First-principles data

According to PBEsol, orthorhombic Rb5ClI4 (Immm) has a volume of 46 Å³/atom.
According to HSE06, a (110)-oriented film of Al3Zn (about 8 Å thick ({100} on the underlying cubic axes)) has a computed band gap of 0.0 eV.